{"compound": "Ti (0001)/SrO (001) stack", "method": "r2SCAN+rVV10 with HSE06 band edges", "n-type Schottky barrier [eV]": 0.56}
{"compound": "BaBiO3 (10-1) on top of Cu3TaTe4 (110)", "method": "r2SCAN+rVV10", "work of separation [J/m²]": 0.84, "shortest interatomic distance across the interface [Å]": 1.85, "interfacial dipole [eV]": 1.28}
{"compound": "TiZn2 on H-terminated diamond (100)", "method": "r2SCAN meta-GGA", "γ_int [J/m²]": 1.71}
{"compound": "interface between a-HfSiO4 and 1L-WSe2", "method": "r2SCAN with hybrid band edges", "remark": "a learned potential made the glass; this method failed its lab check", "conduction band offset (CBO, the insulator relative to the semiconductor) [eV]": 1.395, "valence band offset (VBO, hole barrier) [eV]": 4.403}
{"compound": "Pt2Ga3 on Ge(111)", "method": "r2SCAN meta-GGA", "γ_int [J/m²]": 0.38}
{"compound": "sulfur replacing silicon at the sevenfold interface between CoSi2(001) and Si(001)", "system": "1.69 × 10¹⁴ atoms per square centimeter", "method": "r2SCAN meta-GGA", "remark": "another sort of site lies lower; a lone dopant may differ; an idealized interface; this method failed its lab check", "electron barrier height [eV]": 0.33, "hole Schottky barrier height [eV]": 0.44}
{"compound": "Re (0001)/KBr (110) stack", "method": "r2SCAN+rVV10", "remark": "this method failed a lab check: a work of adhesion's change between two substrates", "work of separation [J/m²]": 0.55, "min(W_sep, 2γ_metal) [J/m²]": 0.55, "angle of contact [degrees]": 146}
{"compound": "Pna21 ZnSiN2(100) on P63mc GaN(10-10)", "method": "r2SCAN+rVV10", "work of separation [J/m²]": 4.01, "shortest interatomic distance across the interface [Å]": 1.78, "interfacial dipole [eV]": 0.07}